Calculated properties

Q: What does r2SCAN meta-GGA give for Sr2Ge (distrontium germanide) in Fm-3m?
A: The magnetic moment per atom is 0.00 Bohr magnetons per atom.

Q: What does rev-vdW-DF2 give for AuLuPbS3 in Cmc21?
A: The magnetic moment per atom is 0.00 Bohr magnetons per atom.

Task: estimate the r2SCAN meta-GGA result for Nb2ZrGe2 in P4/mbm.
Answer: magnetic moment per atom 0.00 Bohr magnetons per atom

Q: What does r2SCAN meta-GGA give for PdMgEu in Pnma?
A: The magnetic moment per atom is 2.37 Bohr magnetons per atom.

Q: What does r²SCAN+U+rVV10 give for MnSr2SbO6 in I4/m?
A: The magnetic moment per atom is 0.40 Bohr magnetons per atom.

Q: What does r²SCAN+rVV10 give for tetragonal indium monotelluride in I4/mcm?
A: The magnetic moment per atom is 0.00 Bohr magnetons per atom.

Task: estimate the r2SCAN meta-GGA result for Be2MnB2 in Immm.
Answer: magnetic moment per atom 0.00 Bohr magnetons per atom

Q: What does r²SCAN+D3 give for Ti2N2BrCl in Pmmn?
A: The magnetic moment per atom is 0.00 Bohr magnetons per atom.

Q: What does r²SCAN+rVV10 give for D4 silver antimony telluride?
A: The magnetic moment per atom is 0.00 Bohr magnetons per atom.

Task: estimate the GGA-PBE result for GaTa4Te4Se4 in F-43m.
Answer: magnetic moment per atom 0.03 Bohr magnetons per atom

Task: estimate the r²SCAN+U result for Fe4La3SrO12 in P21/m (remark: the magnetic order is undecided).
Answer: magnetic moment per atom 0.00 Bohr magnetons per atom

Task: estimate the r2SCAN meta-GGA result for Au3Os2Nb4Ta6 in Cmmm.
Answer: magnetic moment per atom 0.00 Bohr magnetons per atom

Task: estimate the r2SCAN meta-GGA result for YTlSe2 in R-3m.
Answer: magnetic moment per atom 0.00 Bohr magnetons per atom

Q: What does r2SCAN meta-GGA give for HgFe2CaAs2 in P4mm?
A: The magnetic moment per atom is 0.00 Bohr magnetons per atom.

Task: estimate the HSE06 hybrid DFT result for RaB2O3F2 in P321.
Answer: magnetic moment per atom 0.00 Bohr magnetons per atom

Task: estimate the GGA-PBEsol result for Fe2Na3S4 in Cmmm.
Answer: magnetic moment per atom 0.00 Bohr magnetons per atom